First-principles data

With LAK on r²SCAN geometries, we obtain for an O atom (bonded to 1 In and 2 Zn; 3.72 Å from the defect) at an O vacancy holding two H (charge 0; as two H on metals; the missing O was bonded to 2 In, 1 Ga and 1 Zn; nearest metals In at 2.1 Å, Zn at 2.2 Å, Ga at 2.3 Å, In at 2.6 Å and Zn at 3.0 Å) in non-crystalline InGaZnO4 (remark: such values missed their lab check; a learned potential made the glass) a quadrupole coupling C_Q of ¹⁷O of 2.69 MHz.
With HSE06 on r²SCAN geometries, we obtain for an O atom (bonded to 3 In and 1 Zn; 2.77 Å from the defect) (the 3rd highest in coupling of 3 such) at interstitial H (charge -1; as H on metal; nearest metals In at 2.0 Å, In at 2.0 Å, Zn at 2.4 Å, Zn at 2.8 Å and In at 3.6 Å) in amorphous 5:1:3 indium-gallium-zinc oxide (remark: such values missed their lab check; a learned potential made the glass; usually not the lowest form at this charge) a quadrupole coupling C_Q of ¹⁷O of -2.56 MHz.